formula  space group  system  method  remark  Voronoi spin population of the atom [electrons]
AlN (aluminum nitride)  -  oxygen in an interstitial position, charge -1, spin 1/2, about Cs symmetry, nucleus: Al with 4 N at 1.77 to 1.91 Å, 1.77 Å from the atom with the most spin  DD-PBE0 on HSE06 geometries  this charge is never the stable one  -0.001
Si (silicon)  -  chromium in an interstitial position complexed with a carbon substitutional, charge 0, spin 2, about Cs symmetry, nucleus: Cr with 1 C at 2.08 Å and 8 Si at 2.39 to 2.95 Å, part of the defect and with the most spin  PBEsol on HSE06 geometries  -  3.102
monoclinic HfO2  P21/c  interstitial Cu, charge 0, spin 1/2, about C1 symmetry, nucleus: Hf with 7 O at 2.05 to 2.24 Å, 4.83 Å from the atom with the most spin  r²SCAN on HSE06 geometries  this charge is never the stable one  0.012
α-quartz SiO2  P3221  Al on Si's site next to N on O's site, charge +1, spin 1/2, about C1 symmetry, nucleus: Si with 4 O at 1.58 to 1.73 Å, 2.84 Å from the atom with the most spin  r²SCAN on HSE06 geometries  -  0.004